First-principles data

Ca4ZnO5 (space group I4/m, No. 87) by NEVPT2 -> position of the ³T_2(³F) band of Ni²⁺ 0.83 eV, d–d excitation energy to the ³T_1(F) state of nickel(II) 1.48 eV, Ni²⁺ ³T_1(P) band position 3.11 eV